{"formula": "Cs2LuInI6", "sg": "P4/mmm", "case": "P4/mmm order with 67% unlike pairs", "xc": "PBEsol", "energy relative to the Fm-3m order [meV/atom]": 35.63}